r2SCAN+U run on BaV10O17 [C2/c] (remark: the magnetic order is undecided) finished: maximum local magnetic moment = 1.48 μB, saturation magnetic polarisation J_s = 0.38 T, ferromagnetic stabilization energy relative to the lowest competing magnetic order = -19 meV per magnetic atom
r2SCAN run on dicobalt germanide [Pnma] finished: maximum local magnetic moment = 1.20 μB, saturation magnetic polarisation J_s = 0.58 T, absolute spin polarisation at the Fermi level = 45 %, ferromagnetic stabilization energy relative to the lowest competing magnetic order = 5 meV per magnetic atom
r2SCAN run on Ga3Fe2Mn4 [P-3m1] finished: maximum local magnetic moment = 3.48 μB, saturation magnetic polarisation J_s = 1.80 T, absolute spin polarisation at the Fermi level = 35 %, ferromagnetic stabilization energy relative to the lowest competing magnetic order = 20 meV per magnetic atom
r2SCAN+U run on Fe5SiO8 [R3m] finished: maximum local magnetic moment = 3.87 μB, saturation magnetic polarisation J_s = 0.96 T, ferromagnetic stabilization energy relative to the lowest competing magnetic order = -129 meV per magnetic atom
HSE06 run on MnMg6O8 [Fm-3m] finished: maximum local magnetic moment = 2.64 μB, saturation magnetic polarisation J_s = 0.00 T, ferromagnetic stabilization energy relative to the lowest competing magnetic order = -2 meV per magnetic atom
r2SCAN+U run on Cu5V2O10 [P-1] (remark: the magnetic order is undecided) finished: maximum local magnetic moment = 0.70 μB, saturation magnetic polarisation J_s = 0.00 T, ferromagnetic stabilization energy relative to the lowest competing magnetic order = -19 meV per magnetic atom
r2SCAN run on Fe17ErNd [R3m] (remark: 4f moments left out) finished: maximum local magnetic moment = 2.92 μB, saturation magnetic polarisation J_s = 1.91 T, absolute spin polarisation at the Fermi level = 56 %, ferromagnetic stabilization energy relative to the lowest competing magnetic order = 151 meV per magnetic atom
r2SCAN run on MnZrB4 [Pbam] finished: maximum local magnetic moment = 1.83 μB, saturation magnetic polarisation J_s = 0.00 T, absolute spin polarisation at the Fermi level = 0.00 %, ferromagnetic stabilization energy relative to the lowest competing magnetic order = -8 meV per magnetic atom
r2SCAN run on Ti2Zn2In [I4/mmm] finished: maximum local magnetic moment = 0.90 μB, saturation magnetic polarisation J_s = 0.00 T, absolute spin polarisation at the Fermi level = 0.00 %, ferromagnetic stabilization energy relative to the lowest competing magnetic order = -10 meV per magnetic atom
r2SCAN run on PrCoSi [P4/nmm] (remark: 4f moments left out) finished: maximum local magnetic moment = 0.85 μB, saturation magnetic polarisation J_s = 0.00 T, absolute spin polarisation at the Fermi level = 0.00 %, ferromagnetic stabilization energy relative to the lowest competing magnetic order = -9 meV per magnetic atom
r2SCAN+rVV10 run on BaMnC [P4/nmm] finished: maximum local magnetic moment = 2.00 μB, saturation magnetic polarisation J_s = 0.00 T, absolute spin polarisation at the Fermi level = 0.00 %, ferromagnetic stabilization energy relative to the lowest competing magnetic order = -22 meV per magnetic atom
r2SCAN+U run on manganese nitrate [Pa-3] finished: maximum local magnetic moment = 4.33 μB, saturation magnetic polarisation J_s = 0.00 T, ferromagnetic stabilization energy relative to the lowest competing magnetic order = -1 meV per magnetic atom